| Compound | System | Theory | Remark | Electron barrier (interface that the polarization points away from) [eV] | Electron barrier (interface that the polarization points toward) [eV] | Hole barrier (interface that the polarization points away from) [eV] | Hole barrier (interface that the polarization points toward) [eV] |
|---|---|---|---|---|---|---|---|
| T-phase (P4mm) PbTiO3 (001) layer between two grounded Pt (001) contacts | ferroelectric thickness 17 cation layers, PbO terminal planes, -3% strain along both in-plane axes, fcc platinum contacts strained to match the film, ideally abrupt interfaces, one domain | spin-polarized r²SCAN+rVV10 on geometries relaxed without spin | the same calculation in HSE06 missed its lab check | 1.71 | 0.91 | 0.38 | 1.17 |
| TiN(110)/wz-AlN(0001)/TiN(110) stack in short circuit | tFE = 8 cation layers, TiN (rock salt) strained to the FE, abrupt interfaces, single domain | HSE06 band edges on the r²SCAN+rVV10 line-up | this method missed its lab check; the electrode is strained by up to 6.0% | 3.64 | 2.18 | 1.99 | 3.45 |
| a shorted capacitor of polar (Pca21) Hf0.5Zr0.5O2 (001) between Rh(001) electrodes | 8 cation planes thick, ordered alloy, fcc Rh strained to fit the film, abrupt single-domain model, polarization counted from cubic fluorite | PBEsol with a finer k-mesh on r²SCAN+rVV10 geometries | the same calculation in HSE06 missed its lab check; the electrode is strained by up to 6.2%; an electrode reconstructed | 1.95 | 2.32 | 2.09 | 1.72 |
| w-Al0.67Sc0.33N(0001) capacitor (Pt(111) electrodes, shorted, V = 0) | 8 cation planes thick, ordered alloy with zigzag chains of the rarer cation, fcc Pt strained to fit the film, abrupt single-domain model, with 2/3 N added for each outermost cation at its top interface, polarized away from the top interface | HSE06 band edges on the r²SCAN+rVV10 line-up | this method missed its lab check; an electrode reconstructed | 2.67 | 2.47 | 1.51 | 1.71 |
| orthorhombic (Pca2_1) Hf0.5Zr0.5O2(001) ferroelectric capacitor with W(110) electrodes at zero bias | 8-cation-layer ordered-alloy film, bcc-W electrodes strained to the film lattice, monodomain, sharp interfaces, P relative to cubic fluorite, topmost cation layer fully substituted with La, 1/2 O vacancies at the top interface per cation in that layer, P pointing toward the top electrode | HSE06 band edges on the r²SCAN+rVV10 line-up | this method missed its lab check | 1.91 | 1.96 | 3.84 | 3.79 |
| T-phase (P4mm) BaTiO3 (001) layer between two grounded Pt (001) contacts | 13 cation planes thick, ending in TiO2, fcc Pt strained to fit the film, abrupt single-domain model | HSE06 band edges on the r²SCAN+rVV10 line-up | this method missed its lab check; carriers spilled into the film in r2SCAN+rVV10, so barriers and fields reflect a pinned band edge, not the interface | 0.63 | 0.10 | 2.68 | 3.21 |
| IrAl(110)/Pca2_1-HfO2(001)/IrAl(110) heterostructure under short-circuit boundary conditions | monodomain ferroelectric 8 cation layers thick, CsCl-phase IrAl strained to be commensurate with it, sharp interfaces, zero of polarization at cubic fluorite | LDA on r²SCAN+rVV10 geometries | the same calculation in HSE06 missed its lab check; sensitive to the k-mesh | 2.11 | 2.11 | 2.20 | 2.20 |
| wurtzite-phase GaN (0001) layer between two grounded Zr-terminated ZrN (111) contacts | tFE = 8 cation layers, ZrN (rock salt) strained to the FE, abrupt interfaces, single domain | LDA on r²SCAN+rVV10 geometries | the same calculation in HSE06 missed its lab check; carriers spilled into the film in r2SCAN+rVV10, so barriers and fields reflect a pinned band edge, not the interface; in GaN, electron barriers came out too high and hole barriers too low | -0.92 | 0.57 | 2.84 | 1.36 |
| Pca2_1 HfO2(001) ferroelectric capacitor with Si-terminated NiSi2(001) electrodes under short-circuit boundary conditions | 8 cation planes in the film, lattice mismatch taken up by straining the CaF2-type NiSi2, sharp-interface monodomain model, polarization relative to the cubic fluorite parent | self-consistent HSE06 on r²SCAN+rVV10 geometries | the same calculation in HSE06 missed its lab check; the electrode is strained by up to 6.7%; an electrode reconstructed; a hybrid is unreliable in the metal | 2.26 | 1.87 | 3.84 | 4.24 |
| orthorhombic (Pca2_1) HfO2(111) ferroelectric capacitor with Ru(0001) electrodes at zero bias | 6 cation layers, hexagonal close-packed Ru strained into lattice match with the film, sharp-interface monodomain model, P relative to Fm-3m fluorite | HSE06 band edges on the r²SCAN+rVV10 line-up | this method missed its lab check | 2.54 | 2.75 | 3.58 | 3.37 |
| orthorhombic (Pca2_1) HfO2(001) ferroelectric capacitor with Ir(111) electrodes at zero bias | single-domain film of 8 cation layers, sharp interfaces, fcc Ir electrodes strained to the film lattice, P relative to cubic fluorite | r²SCAN+rVV10 | the same calculation in HSE06 missed its lab check; the electrode is strained by up to 6.4% | 2.89 | 2.93 | 2.07 | 2.03 |
| a shorted capacitor of tetragonal (P4mm) PbTiO3 (001) between SrO-ended SrRuO3(001) electrodes | 17 cation planes thick, ending in TiO2, cubic perovskite SrRuO3 strained to fit the film, abrupt single-domain model, with Sn in place of all the outermost cations at its top interface, polarized away from the top interface | r²SCAN+rVV10 | the same calculation in HSE06 missed its lab check; sensitive to spin; carriers spilled into the film in r2SCAN+rVV10, so barriers and fields reflect a pinned band edge, not the interface | 1.27 | -0.23 | 0.68 | 2.18 |
| orthorhombic (Pca2_1) ZrO2(001) ferroelectric capacitor with Pt(111) electrodes at zero bias | single-domain film of 8 cation layers, sharp interfaces, fcc Pt electrodes strained to the film lattice, P relative to cubic fluorite | RPBE on r²SCAN+rVV10 geometries | the same calculation in HSE06 missed its lab check; the electrode is strained by up to 5.3%; an electrode reconstructed | 2.33 | 2.43 | 1.59 | 1.49 |
| (001)-oriented SrRuO3/P4mm-BaTiO3/SrRuO3 heterostructure with SrO-terminated electrodes under short-circuit boundary conditions | 17 cation layers, TiO2-terminated, -1% biaxial strain, cubic perovskite SrRuO3 strained to match the film, abrupt interfaces, single domain | PBEsol on r²SCAN+rVV10 geometries | the same calculation in HSE06 missed its lab check; sensitive to spin; a band edge is near the Fermi level in r2SCAN+rVV10, so carriers may spill into the film | 0.94 | 0.05 | 0.88 | 1.77 |
| TaN(110)/Pca2_1-Hf0.5Zr0.5O2(001)/TaN(110) heterostructure under short-circuit boundary conditions | d = 8 cation planes, ordered cation sublattice, B1-phase TaN strained to be commensurate with the film, one domain, abrupt junctions, P referred to the cubic fluorite parent phase | RPBE on r²SCAN+rVV10 geometries | the same calculation in HSE06 missed its lab check | 1.48 | 0.88 | 2.66 | 3.26 |
| a shorted capacitor of wurtzite Al0.86Sc0.14N (0001) between Ru(0001) electrodes | 8 cation planes thick, ordered alloy with zigzag chains of the rarer cation, hcp Ru strained to fit the film, abrupt single-domain model | TASK on r²SCAN+rVV10 geometries | the same calculation in HSE06 missed its lab check | 2.28 | 2.63 | 2.26 | 1.91 |